{"formula": "SnGeSi4O12", "sg": "C222", "xc": "rigid-ion Morse (force field)", "remark": "doubtful: the cell and its end members may not have kept one structure", "energy of mixing from GeSi2O6 and SnSi2O6 in the C222 structure [meV/atom]": 6.266}